DFT results

hydroxyl-terminated α-Al₂O₃(0001) (15.3 μ-OH/nm²), band of the antisymmetric deformation of CH3 bonded to C (2 modes per cell) at the reacting site after the step O-SiMe3* + ZnEt2 → O-ZnEt* + SiMe3Et (earlier: SiMe3(NMe2) binds at O-H and loses NMe2 as HNMe2), slab model with a cell area of 1.4 nm² / r2SCAN+rVV10 (remark: such values missed their lab check in r2SCAN+rVV10; the product may have lower forms) / harmonic wavenumber (intensity-weighted mean): 1489 cm-1 / harmonic wavenumber with D in place of H: 1073 cm-1
otherwise H-terminated Si(001)-2×1, band of the C-Si stretch of SiH3 bonded to C (mixed with the symmetric Si-C stretch of C bonded to four Si; one mode per cell) at the reacting site after the step Si2H6(g) → SiH3* + SiH3* (at the two atoms of one dimer (bare Si and bare C)), slab model with a cell area of 2.4 nm² / PBEsol (remark: the product may have lower forms) / harmonic wavenumber: 769 cm-1
a-HfO₂ (6.7 OH/nm²), loss peak (mostly the O-H stretch of hydrogen-bonded OH bonded to two Hf) in the infrared difference spectrum (after less before, reacting groups only, field normal to the surface, 20 cm-1 line width) of the step O-H* + MoO2Cl2 → O-MoO2Cl* + HCl, slab model with a cell area of 1.2 nm² / r2SCAN+rVV10 (remark: such values missed their lab check in r2SCAN+rVV10; one small patch, and a learned potential made the glass; the product may have lower forms) / harmonic wavenumber: 3528 cm-1
bare β-Ga2O3(010), band of the antisymmetric Ga-N stretch of N bonded to two C and two Ga (mixed with the skeletal bend at N bonded to two C and two Ga; skeletal bend at Ga bonded to N and three O; one mode per cell) at the reacting site after the step SiMe3(NMe2) → SiMe3* + NMe2*, 1.4 nm² cell / r2SCAN+rVV10 (remark: such values missed their lab check in r2SCAN+rVV10; the product may have lower forms) / harmonic wavenumber: 502 cm-1 / harmonic wavenumber with D in place of H: 467 cm-1
MgO (space group Fm-3m), N on O's site next to interstitial H, charge +1, Cs but nearly C3v symmetry, local vibrational mode: the 2nd highest of 3, a bend or wag of H across its bond to N / RPBE at r2SCAN's lattice / harmonic wavenumber: 1194 cm-1
Ir(111), with a quarter layer of O in fcc hollows (2×2), band of the C-C stretch of CH2 bonded to C and Ir (one mode per cell) at the reacting site after the step Ru(EtCp)2 → C14H17Ru* + H* (Ru(EtCp)2 dissociates at a C-H bond of an ethyl's CH3), 1.0 nm² cell / PBEsol (remark: such values missed their lab check in r2SCAN+rVV10; the product may have lower forms) / harmonic wavenumber: 1006 cm-1
α-cristobalite SiO₂(101) surface with 4.9 single silanol groups per nm², band of the scissor of OH2 bonded to Y (one mode per cell) at the reacting site after the step Y-O-H* + HfCl4 → Y-O-HfCl3* + HCl (earlier: YCp3 binds at O-H and loses Cp as CpH, then H2O replaces the grafted group's Cp with OH, releasing CpH (twice)), slab model with a cell area of 1.6 nm² / PBEsol (remark: such values missed their lab check in r2SCAN+rVV10; another conformer than in r2SCAN+rVV10; one OH had gained or lost an atom beforehand, which the equation doesn't show; the product may have lower forms) / harmonic wavenumber: 1572 cm-1
3C-SiC (space group F-43m), interstitial Si, 3C polytype, charge 0, C2v symmetry, local vibrational mode: the 2nd highest of 4, mostly of atoms other than the defect's Si / HSE06 at r2SCAN's lattice (remark: may lie within the host's longitudinal optical band) / harmonic wavenumber: 1001 cm-1